First-principles data

compound, space group, case, method, result
HgCdTe2, I-42d, -, r2SCAN+rVV10, bulk modulus 43 GPa
InGa2Se4, P-3m1, -, r2SCAN+rVV10, calculated least direct gap 0.42 eV
cubic perovskite BaSiO3, -, -, r2SCAN0, volume 10.7 Å³/atom
HfS2, P-3m1, temperature: 300, "Boltzmann equation in PET-OMAD, on a structure that the potential relaxed and DFT didn't", "mean lattice thermal conductivity at 300 K by the Boltzmann equation in a learned potential 10.63 W/(m K); lattice thermal conductivity in its best direction at 300 K by the Boltzmann equation in a learned potential 15.35 W/(m K); lattice thermal conductivity in its worst direction at 300 K by the Boltzmann equation in a learned potential 1.18 W/(m K); ratio of the best direction's lattice thermal conductivity to the worst's at 300 K by the Boltzmann equation in a learned potential 13.02; mean lattice thermal conductivity with one isotope of each element at 300 K by the Boltzmann equation in a learned potential 10.71 W/(m K); mean width of the phonons, as a share of their frequency, at 300 K by the Boltzmann equation in a learned potential 3.05 %"
AgZnIn4, P4/nbm, (100) surface, r2SCAN, surface energy 0.58 J/m2
Li4Mg2AlSi, P-4m2, -, r2SCAN, density 1.59 g/cm³; energy above competing phases 37 meV/atom; cohesive energy 2.42 eV/atom; states at Fermi level 0.16 per eV per atom
TbPd2As2, I4/mmm, -, r2SCAN, density 9.40 g/cm³; energy above competing phases 91 meV/atom; states at Fermi level 0.25 per eV per atom
Lu2Mg2BeHfTi2O12, I41/acd, -, r2SCAN, shear modulus 77 GPa; Young's modulus 201 GPa